Density: theory against experiment

K3Co(NO2)6 (Fm-3). Experiment gives 2.64 g/cm³. Calculations give 2.64 g/cm³ with r2SCAN+U.

Eu2GeSe4 (P21/m). In the lab it is 5.77 g/cm³ (β, monoclinic, 673 K, calculated from X-ray cell). Calculations give 6.1 g/cm³ with r2SCAN+rVV10.

TmFeO3 (Pnma). In the lab it is 8.15 g/cm³ (orthorhombic perovskite) and 8.155 g/cm³ (single crystal, X-ray density, X-ray diffraction). Calculations give 8.3 g/cm³ with HSE, 8.27 g/cm³ with r2SCAN+U, 8.34 g/cm³ with r2SCAN+U+rVV10 and 8.32 g/cm³ with r²SCAN.

SrDy2S4 (Pnma). Measurements give 5.29 g/cm³ (CaFe2O4 type, X-ray density). Calculations give 5.23 g/cm³ with r²SCAN.